* Ta₃MoCo₂(110) surface (Fmm2, No. 42), 6.4 Å slab: GGA-PBE workfunction 4.4 eV
* Sc₄AlN₅ (C2/m, No. 12), neutral Vac_N (next to 1 Al and 5 Sc), relative to the pure elements, supercell of 30 atoms: r²SCAN ΔEf 3.9 eV
* TaNb3AsP3 (Cm), neutral P-on-Nb antisite (site 1 of 3), 24-atom cell: r2SCAN+SOC DOS within ~0.4 eV of EF 0.362 states/eV per atom
* lithium thiogallate(112̄0) surface (P3m1, No. 156), 3.8 Å slab: GGA-PBEsol mean distance to the closest neighbouring atom 2.233 Å, distance between the top and bottom atomic planes of the slab 2.535 Å, minimum interatomic distance 2.159 Å